Calculated properties

Formula	Symmetry	Theory	Local magnetic moment on Ag [Bohr magnetons]	Local magnetic moment on Cu [Bohr magnetons]
AgCu(SO4)2	R-3	r2SCAN+U	0.06	1.00